Computed values

## RbSbBrF3 (space group #2)
the Bethe-Salpeter equation (on r2SCAN's bands) results
S_1 exciton binding energy (BSE): 1.451 eV
exciton singlet–triplet splitting: 537.4 meV
oscillator strength of the first bright exciton along its strongest polarization direction: 7.86 per nm³
first bright exciton's total oscillator strength: 2.62 per nm³
energy of the first non-dark singlet exciton relative to the lowest singlet: 219 meV
energy of the first bright exciton relative to the lowest singlet exciton: 219 meV